DFT-r2SCAN gives Ag3 Cs1 S8 (No. 166) (element: S) a mean screening shift of S 2p3/2 of 0.92 eV.
DFT-r2SCAN predicts that PbZrS3 (Pnma) (element: S) has a mean screening shift of S 2p3/2 of 0.23 eV.